Simulation summary

Co9Mo (P-6m2, no. 187) (+1.6% biaxial strain in (0001), no Poisson relaxation) was studied in GGA-PBEsol, where its mean distance to the nearest neighbour equals 2.458 Å, its shortest distance from Co to its first shell of neighbours equals 2.445 Å and its longest distance from Co to its first shell of neighbours equals 2.629 Å.
Within GGA-PBEsol, MoW3 (P2/m, no. 10) (shear strain of +4.5% between the [001] and [010] directions) is found to have a mean distance to the nearest neighbour of 2.677 Å, a shortest distance from Mo to its first shell of neighbours of 2.675 Å and a longest distance from Mo to its first shell of neighbours of 2.783 Å.